crystal & system & theory & remark & result \\
\hline
Si(100)-(2×1) surface with one NH$_{2}$ and one H per dimer and all NH$_{2}$ groups aligned on one side of the row & reaction aniline → NHPh* + H* (by N-H scission, opening one of the surface's Si-Si bonds), surface cell area 1.18 nm², p = 10 Pa & transition-state theory on r2SCAN+rVV10 & this method missed its lab check on sticking probabilities; the saddle covers only part of the step & Arrhenius activation energy of the reaction from the adsorbed state (250 °C) 1.19 eV; log10 of the prefactor of the reaction from the adsorbed state in s⁻¹ (250 °C) 11.2; log10 of the rate constant of the reaction from the adsorbed state in s⁻¹ (250 °C) -0.3; log10 of the reverse rate constant in s⁻¹ (250 °C) -0.6; log10 of the forward rate per site in s⁻¹, ignoring the reverse reaction (250 °C) -7.6 \\
amorphous Si3N4 with 4.3 NH2 and 4.3 NH per nm² & reaction N-H* + MoCl5 → N-MoCl4* + HCl at a full inhibitor layer of trichloro(propyl)silane (bound by Si(nPr)Cl3 + H* → SiC3H7Cl2* + HCl; 2.6 per nm²), 1.16 nm² cell, gas at 10 Pa & transition-state theory on rev-vdW-DF2//r2SCAN+rVV10 & not checked against measurements; from a constrained structure, not a true saddle; its edge-sharing tetrahedra may be unusually reactive; one patch of a glass that a learned potential made; the slab has a lower form; with estimated vibrations & Arrhenius activation energy of the reaction from the adsorbed state (400 °C) 1.86 eV; log10 of the rate constant of the reaction from the adsorbed state in s⁻¹ (400 °C) -3.2; log10 of the reverse rate constant in s⁻¹ (400 °C) 12.1; log10 of the reaction probability per collision (400 °C) -15.9 \\
amorphous SiO2 with 4.1 OH per nm² & reaction O-H* + Hf(MeCp)2Me(OMe) → O-Hf(MeCp)2(OMe)* + CH4 (Hf(MeCp)2Me(OMe) = methoxo(methyl)bis(methylcyclopentadienyl)hafnium) at a full inhibitor layer of bis(dimethylamino)dimethylsilane (bound by SiMe2(NMe2)2 + H* → SiC4H12N* + C2H7N; 2.1 per nm²), 1.45 nm² cell, gas at 10 Pa & transition-state theory on optB88-vdW//r2SCAN+rVV10 & not checked against measurements; one patch of a glass that a learned potential made; the slab has a lower form; with estimated vibrations & Arrhenius activation energy of the reaction from the adsorbed state (250 °C) 1.51 eV; log10 of the rate constant of the reaction from the adsorbed state in s⁻¹ (250 °C) -1.8; log10 of the reverse rate constant in s⁻¹ (250 °C) 7.1; log10 of the reaction probability per collision (250 °C) -9.3 \\
amorphous MoO$_{3}$ surface bearing 4.1 OH groups per square nanometer, a model of the native oxide on Mo metal & reaction O-H* + Si(nPr)(OMe)3 → O-Si(nPr)(OMe)2* + MeOH (Si(nPr)(OMe)3 = trimethoxy(propyl)silane), surface cell area 1.46 nm², p = 10 Pa & transition-state theory on HSE06-D3(BJ)//r2SCAN+rVV10 & r2SCAN+rVV10 missed its lab check on sticking probabilities; a lower path may exist; one patch of a glass that a learned potential made & Arrhenius activation energy of the reaction from the adsorbed state (250 °C) 0.98 eV; log10 of the rate constant of the reaction from the adsorbed state in s⁻¹ (250 °C) 2.4; log10 of the reverse rate constant in s⁻¹ (250 °C) 2.4; log10 of the reaction probability per collision (250 °C) -7.6 \\
clean (110) surface of molybdenum & reaction C6H6N* + H2 → aniline + H* at a full inhibitor layer of aniline (bound by aniline → C6H6N* + ½ H2; 2.6 per nm²), surface cell area 1.54 nm², p = 10 Pa & transition-state theory on r2SCAN+rVV10 & this method missed its lab check on layers' densities and losses; a higher saddle may lie on the way & Arrhenius activation energy of the reaction from the adsorbed state (250 °C) 1.12 eV; log10 of the prefactor of the reaction from the adsorbed state in s⁻¹ (250 °C) 9.6; log10 of the rate constant of the reaction from the adsorbed state in s⁻¹ (250 °C) -1.2; log10 of the reverse rate constant in s⁻¹ (250 °C) 1.4; log10 of the reaction probability per collision (250 °C) -21.4 \\
amorphous HfO$_{2}$ with 6.7 OH/nm² & reaction O-H* + HfCp(NMe2)3 → O-Hf(C5H5)(NMe2)2* + HNMe2 (HfCp(NMe2)3 = (cyclopentadienyl)tris(dimethylamido)hafnium) at a full inhibitor layer of ethanol (bound by EtOH + OH* → C2H5O* + H2O; 5.9 per nm²), less one molecule per cell,, surface cell area 1.19 nm², p = 10 Pa & transition-state theory on rev-vdW-DF2//r2SCAN+rVV10 & not checked against measurements; one patch of a glass that a learned potential made; with estimated vibrations & Arrhenius activation energy of the reaction from the adsorbed state (250 °C) 2.27 eV; log10 of the rate constant of the reaction from the adsorbed state in s⁻¹ (250 °C) -13.8; log10 of the reaction probability per collision (250 °C) -28.8 \\
clean (0001) surface of ruthenium & reaction Ru(EtCp)(dmpd) → C14H19Ru* + H* (by C-H scission; Ru(EtCp)(dmpd) = (2,4-dimethylpentadienyl)(ethylcyclopentadienyl)ruthenium) at a full inhibitor layer of aniline (bound by aniline → C6H6N* + ½ H2; 1.9 per nm²), surface cell area 1.57 nm², p = 10 Pa & transition-state theory on rev-vdW-DF2//r2SCAN+rVV10 & not checked against measurements; with estimated vibrations & Arrhenius activation energy of the reaction from the adsorbed state (250 °C) 0.28 eV; log10 of the rate constant of the reaction from the adsorbed state in s⁻¹ (250 °C) 11.3; log10 of the reverse rate constant in s⁻¹ (250 °C) 7.1; log10 of the reaction probability per collision (250 °C) -0.3 \\
clean (110) surface of tungsten & reaction C5H7O2* + NH3 → Hacac + NH2* at a full inhibitor layer of acetylacetone (enol) (bound by Hacac → C5H7O2* + ½ H2; 2.7 per nm²), surface cell area 1.48 nm², p = 10 Pa & transition-state theory on rev-vdW-DF2//r2SCAN+rVV10 & r2SCAN+rVV10 missed its lab check on layers' densities and losses & Arrhenius activation energy of the reaction from the adsorbed state (250 °C) 0.75 eV; log10 of the rate constant of the reaction from the adsorbed state in s⁻¹ (250 °C) 5.6; log10 of the reverse rate constant in s⁻¹ (250 °C) 10.7; Arrhenius activation energy of desorption of the gaseous product (250 °C) 1.41 eV; log10 of the rate constant of desorption of the gaseous product in s⁻¹ (250 °C) 6.6; log10 of the reaction probability per collision (250 °C) -13.1 \\
amorphous WO$_{3}$ with 4.1 OH/nm² (model of the native oxide on W) & reaction O-H* + MoO2Cl2 → O-MoO2Cl* + HCl at a full inhibitor layer of bis(dimethylamino)dimethylsilane (bound by SiMe2(NMe2)2 + 2 H* → SiC4H13N* + C2H7N; 2.0 per nm²), less one molecule per cell,, surface cell area 1.46 nm², p = 10 Pa & transition-state theory on optB88-vdW//r2SCAN+rVV10 & not checked against measurements; from a constrained structure, not a true saddle; one patch of a glass that a learned potential made; with estimated vibrations & Arrhenius activation energy of the reaction from the adsorbed state (400 °C) 0.49 eV; log10 of the rate constant of the reaction from the adsorbed state in s⁻¹ (400 °C) 9.5; log10 of the reverse rate constant in s⁻¹ (400 °C) 10.1; log10 of the reaction probability per collision (400 °C) 0.0 \\
clean (111) surface of copper & reaction RuO4 → RuO4* (between the inhibitors) at a full inhibitor layer of aniline (bound by aniline → C6H6N* + ½ H2; 5.4 per nm²), less one molecule per cell,, surface cell area 1.48 nm², p = 10 Pa & transition-state theory on r2SCAN+rVV10 & not checked against measurements; from a constrained structure, not a true saddle; the adsorbed precursor is ionized, so this holds only at about one per cell; the top may be a constrained point on the way into the layer; with estimated vibrations & Arrhenius activation energy of the reaction from the adsorbed state (250 °C) 0.91 eV; log10 of the prefactor of the reaction from the adsorbed state in s⁻¹ (250 °C) 12.1; log10 of the rate constant of the reaction from the adsorbed state in s⁻¹ (250 °C) 3.3 \\
clean TiN(100) & reaction RuCp2 → C10H9Ru* + H* (by C-H scission, with the H going to the surface's N; RuCp2 = bis(cyclopentadienyl)ruthenium) at a full inhibitor layer of acetic acid (bound by AcOH → C2H3O2* + ½ H2; 5.6 per nm²), surface cell area 1.78 nm², p = 10 Pa & transition-state theory on optB88-vdW//r2SCAN+rVV10 & not checked against measurements; a higher saddle may lie on the way; with estimated vibrations & Arrhenius activation energy of the reaction from the adsorbed state (250 °C) 3.41 eV; log10 of the rate constant of the reaction from the adsorbed state in s⁻¹ (250 °C) -20.1; log10 of the forward rate per site in s⁻¹, ignoring the reverse reaction (250 °C) -27.3 \\
amorphous Al$_{2}$O$_{3}$ with 7.2 OH/nm² & reaction O-H* + Hf(NMe2)4 → O-Hf(NMe2)3* + HNMe2 (Hf(NMe2)4 = tetrakis(dimethylamido)hafnium) at a full inhibitor layer of bis(dimethylamino)dimethylsilane (bound by SiMe2(NMe2)2 + H* → SiC4H12N* + C2H7N; 1.8 per nm²), surface cell area 1.11 nm², p = 10 Pa & transition-state theory on r2SCAN+rVV10 & not checked against measurements; one patch of a glass that a learned potential made; the slab has a lower form; the top may be a constrained point on the way into the layer; with estimated vibrations & Arrhenius activation energy of the reaction from the adsorbed state (250 °C) 0.27 eV; log10 of the prefactor of the reaction from the adsorbed state in s⁻¹ (250 °C) 8.2; log10 of the rate constant of the reaction from the adsorbed state in s⁻¹ (250 °C) 5.6; log10 of the reverse rate constant in s⁻¹ (250 °C) 5.3; log10 of the reaction probability per collision (250 °C) -8.4 \\